DFT results

dissociation of RuClBr₂⁻ into RuClBr⁻ and Br in the gas phase
functional: ωB97M-V//ωB97X-D3(BJ)
remark: not checked against measurements
dissociation energy at 0 K: 2.84 eV

gas-phase dissociation HfCpH3⁻ → HfH3⁻ + Cp
functional: ωB97M-V//ωB97X-D3(BJ)
remark: not checked against measurements; a ground state's spin is unsure
dissociation energy at 0 K: 4.89 eV

the gas-phase dissociation TaCl4(OPh)⁻ → TaCl3(OPh) + Cl⁻
functional: ωB97M-V//ωB97X-D3(BJ)
remark: not checked against measurements
dissociation energy at 0 K: 2.62 eV

the gas-phase dissociation 4-CF3C6H4NH2⁺ → C7H4F3 (SMILES FC(F)(F)c1cc[c]cc1) + NH2⁺, parent molecule: 4-(trifluoromethyl)aniline
functional: ωB97M-V//ωB97X-D3(BJ)
remark: not checked against measurements
dissociation energy at 0 K: 7.66 eV

gas-phase dissociation ZnHPh⁻ → ZnPh + H⁻
functional: ωB97M-V//ωB97X-D3(BJ)
remark: not checked against measurements; the ion is at best metastable
dissociation energy at 0 K: 2.41 eV

gas-phase reaction CrO₂Cl⁻ → CrOCl + O⁻
functional: ωB97M-V//ωB97X-D3(BJ)
remark: not checked against measurements; unsure, as CCSD(T) disagrees; the double hybrid and the other functionals disagree
dissociation energy at 0 K: 6.32 eV

bond cleavage in isolated Ta(OH)₂⁻ giving Ta(OH)⁻ + OH
functional: ωB97M-V//ωB97X-D3(BJ)
remark: not checked against measurements
dissociation energy at 0 K: 5.79 eV

cleavage of free OsO₃F⁺ into OsO₃ and F with the charge retained on the F fragment
functional: ωB97M-V//ωB97X-D3(BJ)
remark: not checked against measurements; unsure, as CCSD(T) disagrees
dissociation energy at 0 K: 10.28 eV

gas-phase reaction XeF₄⁻ → XeF₃ + F⁻
functional: ωB97M-V//ωB97X-D3(BJ)
remark: not checked against measurements; unsure, as CCSD(T) disagrees
dissociation energy at 0 K: 2.19 eV

gas-phase dissociation WMe3⁺ → WMe2 + CH3⁺
functional: ωB97M-V//ωB97X-D3(BJ)
remark: not checked against measurements; a ground state's spin is unsure
dissociation energy at 0 K: 5.84 eV

gas-phase dissociation TaMeCl4⁻ → TaMeCl3 + Cl⁻
functional: ωB97M-V//ωB97X-D3(BJ)
remark: not checked against measurements
dissociation energy at 0 K: 2.50 eV

the gas-phase dissociation HfMeCl3⁻ → HfMeCl2⁻ + Cl
functional: ωB97M-V//ωB97X-D3(BJ)
remark: not checked against measurements
dissociation energy at 0 K: 5.18 eV

gas-phase dissociation Ru(chd)(CO)3⁺ → Ru(CO)3⁺ + chd, chd: 1,3-cyclohexadiene
functional: ωB97M-V//ωB97X-D3(BJ)
remark: not checked against measurements
dissociation energy at 0 K: 2.58 eV

cleavage of free Ta(O)H⁺ into TaH and O with the charge retained on the O fragment
functional: ωB97M-V//ωB97X-D3(BJ)
remark: not checked against measurements; includes a large, rough spin-orbit shift; a ground state's spin is unsure
dissociation energy at 0 K: 13.85 eV

loss of SH⁺ from gaseous Ge(SH)₃⁺ to leave neutral Ge(SH)₂
functional: ωB97M-V//ωB97X-D3(BJ)
remark: not checked against measurements
dissociation energy at 0 K: 4.68 eV

gas-phase dissociation Ir(EtCp)(CO)⁻ → Ir(CO)⁻ + EtCp
functional: ωB97M-V//ωB97X-D3(BJ)
remark: not checked against measurements
dissociation energy at 0 K: 3.83 eV

gas-phase dissociation V(O)H3⁺ (rearranged) → V(O)H2⁺ (rearranged) + H
functional: ωB97M-V//ωB97X-D3(BJ)
remark: not checked against measurements; unsure, as CCSD(T) disagrees; spin-contaminated; lacks the spin-orbit correction
dissociation energy at 0 K: 2.30 eV

cleavage of free WOBr₃⁺ into WOBr₂ and Br with the charge retained on the Br fragment
functional: ωB97M-V//ωB97X-D3(BJ)
remark: not checked against measurements; a ground state's spin is unsure
dissociation energy at 0 K: 6.80 eV

loss of NH₃⁺ from gaseous BCl(NH₃)⁺ to leave neutral BCl
functional: ωB97M-V//ωB97X-D3(BJ)
remark: not checked against measurements
dissociation energy at 0 K: 3.69 eV

gas-phase dissociation TaCl(OMe)⁺ → Ta(OMe) + Cl⁺
functional: ωB97M-V//ωB97X-D3(BJ)
remark: not checked against measurements
dissociation energy at 0 K: 11.09 eV

gas-phase dissociation GeH3(vinyl)⁺ → GeH2(vinyl)⁺ + H
functional: ωB97M-V//ωB97X-D3(BJ)
remark: not checked against measurements
dissociation energy at 0 K: 1.02 eV

loss of C₂H₄⁺ from gaseous Mo(C₂H₄)(CO)₃⁺ to leave neutral Mo(CO)₃
functional: ωB97M-V//ωB97X-D3(BJ)
remark: not checked against measurements; far from the other functionals
dissociation energy at 0 K: 4.23 eV

cleavage of free MoF₂Cl₄⁺ into MoF₂Cl₃ and Cl with the charge retained on the Cl fragment
functional: ωB97M-V//ωB97X-D3(BJ)
remark: not checked against measurements; far from the other functionals
dissociation energy at 0 K: 3.88 eV

gas-phase dissociation SnMe2Cl2⁻ → SnMeCl2 + CH3⁻
functional: ωB97M-V//ωB97X-D3(BJ)
remark: not checked against measurements
dissociation energy at 0 K: 4.00 eV

gas-phase cleavage of the parent ion SiFBr₂⁺ into the fragment ion SiBr₂⁺ and atomic F
functional: ωB97M-V//ωB97X-D3(BJ)
remark: not checked against measurements
dissociation energy at 0 K: 5.94 eV

bond cleavage in isolated MoBr(CO)₂⁻ giving MoBr(CO)⁻ + CO
functional: ωB97M-V//ωB97X-D3(BJ)
remark: not checked against measurements
dissociation energy at 0 K: 2.11 eV

the gas-phase dissociation BF3(py)⁻ → BF2(py) + F⁻, py: pyridine
functional: ωB97M-V//ωB97X-D3(BJ)
remark: not checked against measurements
dissociation energy at 0 K: 3.35 eV

the gas-phase dissociation CHF2Cl⁺ → CHFCl + F⁺
functional: ωB97M-V//ωB97X-D3(BJ)
remark: not checked against measurements; may be wrong, to judge by measurements
dissociation energy at 0 K: 10.63 eV

cleavage of free BCl(OH₂)⁺ into B(OH₂) and Cl with the charge retained on the Cl fragment
functional: ωB97M-V//ωB97X-D3(BJ)
remark: not checked against measurements
dissociation energy at 0 K: 10.81 eV

the gas-phase dissociation nOctSH⁻ (in loosely held pieces) → CH3CH2CH2CH2CH2CH2CH2 + CH2SH⁻, parent molecule: 1-octanethiol
functional: ωB97M-V//ωB97X-D3(BJ)
remark: not checked against measurements; the ion is at best metastable
dissociation energy at 0 K: 2.47 eV

gas-phase dissociation AlCl3(OH2)⁻ (in loosely held pieces) → AlCl2(OH2)⁻ (as loosely held pieces) + Cl
functional: ωB97M-V//ωB97X-D3(BJ)
remark: not checked against measurements
dissociation energy at 0 K: 4.09 eV

dissociation of MgI(OH)⁻ into Mg(OH)⁻ and I in the gas phase
functional: ωB97M-V//ωB97X-D3(BJ)
remark: not checked against measurements
dissociation energy at 0 K: 2.99 eV